Simulation summary

| compound | case | theory | remark | QCC C_Q for Zn-67 [MHz] |
|---|---|---|---|---|
| low-density a-InGaZnO4 model with ρ = 5.24 g·cm⁻³ | Zn atom (bonded to 4 O and 1 H; to 4 O without the defect; 1.90 Å from the defect) at an O vacancy holding one H (charge +1; as H on metal; the missing O was bonded to 2 In, 1 Ga and 1 Zn; nearest metals Ga at 1.8 Å, Zn at 2.0 Å, In at 2.5 Å, In at 3.1 Å and In at 3.7 Å) | HSE06 on r²SCAN geometries | such values missed their lab check; a learned potential made the glass | 34.5 |